First-principles data

- Tl2CdSnTe4 in I-42m: r2SCAN with spin-orbit coupling signed inversion gap at the r2SCAN level (positive if normal, negative if inverted) 1.16 eV
- Sr₂GaOsO₆ in P4/mmm, spins: c: r2SCAN with spin-orbit coupling signed inversion gap at the r2SCAN level (positive if normal, negative if inverted) 1.55 eV
- K₂HgSnTe₄ in I4̄2m: r2SCAN with spin-orbit coupling signed inversion gap at the r2SCAN level (positive if normal, negative if inverted) 0.95 eV
- Tl₂PbTe₂ in R3̄m: r2SCAN with spin-orbit coupling signed inversion gap at the r2SCAN level (positive if normal, negative if inverted) -0.17 eV
- Li₂InSb in Fm3̄m: r2SCAN with spin-orbit coupling signed inversion gap at the r2SCAN level (positive if normal, negative if inverted) -0.62 eV
- In₂Po₂Te in R3m: r2SCAN with spin-orbit coupling signed inversion gap at the r2SCAN level (positive if normal, negative if inverted) -0.19 eV
- BaAuBi in F4̄3m: r2SCAN with spin-orbit coupling signed inversion gap at the r2SCAN level (positive if normal, negative if inverted) -2.21 eV
- Li5CuSbAs in Pmma: r2SCAN with spin-orbit coupling signed inversion gap at the r2SCAN level (positive if normal, negative if inverted) 1.30 eV